Computed values

When Mg$_3$ZnIn$_2$ [Amm2] is calculated with r²SCAN, the computed band gap is 0.0 eV. We ran GGA-PBE on the (100) face of VMoPt$_4$ [C2/m] (12.6 Å thin film) and found that its computed band gap is 0.0 eV.